First-principles data

| compound | case | method | remark | result |
|---|---|---|---|---|
| polar Pca2_1 Hf$_{0.5}$Zr$_{0.5}$O$_{2}$(001) slab between the (110) faces of two molybdenum electrodes shorted together | 8 cation planes thick, ordered alloy, bcc Mo strained to fit the film, abrupt single-domain model, polarization counted from cubic fluorite, with Al in place of all the outermost cations and 1/2 O removed for each outermost cation at its top interface, at the bottom electrode | LDA on r2SCAN+rVV10 geometries | the same calculation in r2SCAN+rVV10 missed its lab check; includes any change in the interface's bonding | change in electron Schottky barrier height on polarization reversal (P away from minus toward the electrode) 0.09 eV |
| MFM capacitor at V = 0 (film: Pca21 Hf$_{0.5}$Zr$_{0.5}$O$_{2}$ (001), both electrodes: TiN (111) with Ti termination) | 8 cation planes thick, ordered alloy, rock-salt TiN strained to fit the film, abrupt single-domain model, polarization counted from cubic fluorite, with 1/2 O added for each outermost cation at its top interface, at the bottom electrode | RPBE on r2SCAN+rVV10 geometries | the same calculation in r2SCAN+rVV10 missed its lab check; includes any change in the interface's bonding | change in electron Schottky barrier height on polarization reversal (P away from minus toward the electrode) 0.32 eV |
| a shorted capacitor of polar (Pca21) Hf0.5Zr0.5O2 (001) between W(110) electrodes | 8 cation planes thick, ordered alloy, bcc W strained to fit the film, abrupt single-domain model, polarization counted from cubic fluorite, with 1/2 F added for each outermost cation at its top interface, at the top electrode | PBEsol with a finer k-mesh on r2SCAN+rVV10 geometries | the same calculation in r2SCAN+rVV10 missed its lab check; includes any change in the interface's bonding | change in electron Schottky barrier height on polarization reversal (P away from minus toward the electrode) -0.47 eV |
| a shorted capacitor of tetragonal (P4mm) BaTiO3 (001) between RuO2-ended SrRuO3(001) electrodes | 13 cation planes thick, ending in BaO, cubic perovskite SrRuO3 strained to fit the film, abrupt single-domain model | r2SCAN+rVV10 | this method missed its lab check; sensitive to spin; includes any change in the interface's bonding | change in electron Schottky barrier height on polarization reversal (P away from minus toward the electrode) 0.55 eV; electron barrier for polarization away from the electrode minus that for polarization toward it, with the difference scaled to a thick film 1.39 eV; λ$_{eff}$ 0.178 Å |